Computed values

With r2SCAN, we obtain for a Zn atom (bonded to 3 O and 1 H; to 4 O without the defect; 1.96 Å from the defect) at an O vacancy holding one H (charge -1; as H on metal; the missing O was bonded to 1 In, 1 Ga and 1 Zn; nearest metals Ga at 1.8 Å, Zn at 2.1 Å, In at 2.6 Å, Zn at 3.0 Å and Ga at 3.2 Å) in amorphous InGaZnO_x (In/Ga/Zn molar ratio 1/2/1) (remark: such values missed their lab check; a learned potential made the glass; it may ionize in a larger cell; metals trap two of the electrons, and in HSE06 such forms are almost never as stable as charge +1) a ⁶⁷Zn C_Q of 33.3 MHz and an EFG asymmetry parameter η of 0.89. With HSE06 on r2SCAN+rVV10 geometries, we obtain for a 4-layer GaSe stack with AbbA BaaB AbbA BaaB stacking (sites lettered from the bottom, anions in capitals) (remark: not checked against measurements) a contribution of layer 1 from the bottom to the conduction band minimum of 19 %, a contribution of layer 2 from the bottom to the conduction band minimum of 31 %, a contribution of layer 3 from the bottom to the conduction band minimum of 31 % and a contribution of layer 4 from the bottom to the conduction band minimum of 19 %.